Simulation summary

## MgHf2O5 (#63)
GGA-PBEsol results
remark: doubtful
hole eff. mass (directional harmonic avg.): 1.003 m_0

## Hf2SnO6 (#164)
GGA-PBEsol results
hole eff. mass (directional harmonic avg.): 0.969 m_0